Computed values

TaW<sub>3</sub> in Cmcm, orthorhombic
functional: r²SCAN
interband part of Im ε(ω) at a photon energy of 3 eV: 19
interband part of Im ε(ω) at a photon energy of 5 eV: 19

CsLiCdF4 in P21/m
functional: r²SCAN
theoretical direct gap E<sub>g</sub>^dir: 5.23 eV

Y<sub>6</sub>InGa<sub>2</sub> in Immm, orthorhombic
functional: r²SCAN
atomic volume: 27.8 A^3/atom

ordered Sr<sub>0.5</sub>Ca<sub>0.5</sub>CrO<sub>4</sub> in I-4m2, tetragonal
functional: r²SCAN
density of states effective mass for electrons: 1.5 m0
effective density of states in the conduction band at 300 K: 4.5e+19 cm⁻³
energy separation to the next conduction band: 0.30 eV
valence-band hole effective mass: 5.3 m0
density-of-states mass m<sub>d</sub>* for holes: 6.7 m0
N<sub>V</sub> (300 K): 4.3e+20 cm⁻³

NiAs-type MnSb
functional: r²SCAN
elastic stiffness constant C<sub>11</sub>: 102 GPa
elastic stiffness constant C<sub>12</sub>: 49.1 GPa
elastic stiffness constant C<sub>13</sub>: 31.7 GPa
elastic stiffness constant C<sub>33</sub>: 75.9 GPa
elastic stiffness constant C<sub>44</sub>: 49.0 GPa

La<sub>4</sub>BiNSe<sub>2</sub> in Cmcm, orthorhombic
functional: r2SCAN+rVV10
theoretical energy gap: 0.00 eV

Ag<sub>3</sub>PdF<sub>7</sub> in Cm, monoclinic
functional: r2SCAN shifted to the HSE06 gap
long-wavelength limit of the optical refractive index n<sub>∞</sub>: 2.31
optical dielectric constant: 5.35
refractive index at 589 nm: 3.47
long-wavelength refractive-index anisotropy: 0.595
optical anisotropy Δn (589 nm): 1.913
photon energy at which the direct absorption coefficient reaches 1 μm⁻¹: 1.80 eV

Tl<sub>3</sub>InBr<sub>4</sub> in I4/mmm, tetragonal
functional: r2SCAN+rVV10
formation energy: -0.86 eV atom⁻¹

SrMg<sub>3</sub>(CO<sub>3</sub>)<sub>4</sub> in R32, rhombohedral
functional: r²SCAN
magnitude of the Mg quadrupole coupling constant: 1.98 MHz
highest-frequency Mg NQR line: 0.591 MHz

Ni<sub>5</sub>SiP in P4/mmm, tetragonal
functional: r²SCAN
interband ε<sub>2</sub> averaged over 800–2500 nm: 42

Ca<sub>2</sub>LaBiN in P4/mmm, tetragonal
functional: r2SCAN+rVV10
interband ε<sub>2</sub> averaged over 800–2500 nm: 8.5

BaSr<sub>4</sub>Ni in C2/c, monoclinic
functional: r²SCAN
site-projected magnetic moment of Ni: 0.17 μ_B

Ta5Cr in C2/m
functional: r²SCAN
normalized volume derivative of the magnetic moment, (V/M)(dM/dV): 18.3
B: 199 GPa

ZrNb<sub>2</sub>Si<sub>2</sub> in P4/mbm, tetragonal
functional: r²SCAN
interband part of Im ε(ω) at a photon energy of 3 eV: 17
interband part of Im ε(ω) at a photon energy of 5 eV: 11

Ga<sub>2</sub>SnBi<sub>2</sub> in P4/mbm, tetragonal
functional: r2SCAN+rVV10
Ga–Ga nearest-neighbor distance: 2.68 angstrom
shortest Ga–Bi bond length: 3.05 angstrom
shortest Sn–Bi bond length: 3.23 angstrom

RhAg<sub>2</sub>Au<sub>8</sub> in C2/m, monoclinic
functional: r²SCAN
theoretical band gap with SOC: 0.00 eV

RaTe<sub>2</sub> in I4/mcm, tetragonal
functional: r2SCAN+rVV10 shifted to the HSE06 gap
real part of the refractive index at 589 nm with the electric field perpendicular to c: 3.33
RI at 589 nm (along c): 2.59

NaLu(SeO<sub>4</sub>)<sub>2</sub> in C2/m, monoclinic
functional: r²SCAN
atomic volume: 14.9 A^3/atom

NaScSn<sub>2</sub>F<sub>8</sub> in P-1, triclinic
functional: r2SCAN+rVV10
Bader volume averaged over Na sites: 8.5 Å3
Bader volume averaged over Sc sites: 8.2 Å3
Bader volume averaged over Sn sites: 24.0 Å3
Bader volume averaged over F sites: 15.9 Å3

RuTeSe in P2<sub>1</sub>3, cubic
functional: r²SCAN
bulk modulus K: 131 GPa

C16H16CuN2O5 in P-1
functional: r2SCAN+rVV10
per-atom electron population of the occupied C(2p) states: 2.6
mean energy of the filled carbon 2p states measured from the valence band edge: -5.35 eV
per-atom electron population of the occupied O(2p) states: 4.8
mean energy of the filled oxygen 2p states measured from the valence band edge: -3.60 eV

Li4CuOsO6 in C2
functional: r2SCAN+U
theoretical direct gap E<sub>g</sub>^dir: 0.30 eV
theoretical band gap with SOC: 0.24 eV

Zr8Mn in I4/mmm
functional: r²SCAN
lightness in the CIE L*a*b* color space: 79
CIELAB a* (+ red, − green): 3
b* coordinate in CIELAB colour space: 1
C*<sub>ab</sub>: 3

K7NbP4 in Pmn21
functional: r2SCAN+rVV10 shifted to the HSE06 gap
theoretical absorption onset relative to the band gap: 0.04 eV
photon energy at which the direct absorption coefficient reaches 10 μm⁻¹: 2.23 eV
absorption coefficient at 589 nm from direct transitions: 0.00 per μm
maximum theoretical PV efficiency for a 0.5-micrometer-thick absorber (direct absorption only): 19.0 %